Simulation summary

crystal	symmetry	functional	remark	ΔH_mix relative to AgBO₂ (C2/m) and KBO₂ (C2/m) [meV per atom]
KAgB₂O₄	Cm, monoclinic	LDA	doubtful: it includes the strain energy of another functional's geometry	54.62